## yttrium gallium garnet (YGG)
HSE06 with spin-orbit coupling where it matters, at 300 K results
density-of-states mass of the electrons in HSE06: 0.34 mₑ

## cubic perovskite calcium titanium trioxide
HSE06 results
calculated least direct gap: 3.91 eV
observed: CaTiO3 (orthorhombic perovskite, Pnma): smallest direct gap = 3.5 eV (Gamma-Gamma, approximate)

## CuGaTeS [Cc, no. 9]
HSE06 results
calculated least direct gap: 1.65 eV
calculated band gap with spin-orbit coupling: 1.57 eV
density: 5.30 g/cm³
energy above competing phases: 39 meV/atom

## Sc6SbSe5 [C2/m, no. 12]
r2SCAN+rVV10 results
shear modulus: 46 GPa
Young's modulus: 117 GPa

## BaAu2Zn2 [P4/nmm, no. 129], (100)-oriented surface
r2SCAN+rVV10 results
work function: 3.44 eV

## CdSnSbP [Cc], Ga on Sn's site
the study of a defect (r2SCAN+rVV10, against HSE06's band edges) results
defect's formation energy in mid-gap, under the growth that favours it: 0.54 eV

## Mg2GaSbN4 [Pmn2_1, no. 31], start: r²SCAN
G0W0@r2SCAN results
least direct gap by G0W0 from r2SCAN: 3.07 eV
excess of the least direct gap over the band gap by G0W0 from r2SCAN: 0.00 eV

## BiCu18Sc17O36 [P-3m1, no. 164]
r2SCANh results
magnetic moment: 0.00 μB per atom

## B1 strontium monoxide, (100)-oriented surface
RPBE results
adsorption energy of N by RPBE: 3.01 eV

## α-molybdenum(V) chloride
r2SCAN+U+rVV10 results
largest atomic moment: 0.76 μB
magnetisation: 0.08 T
lead of parallel spins over the best other order: 3 meV per magnetic atom

## DyAgTe2 [P-42_1m, no. 113]
HSE06 results
remark: 4f levels left out
calculated least direct gap: 1.47 eV
calculated band gap with spin-orbit coupling: 1.38 eV

## La4TaN5 [I4, no. 79]
r2SCAN results
magnetic moment: 0.00 μB per atom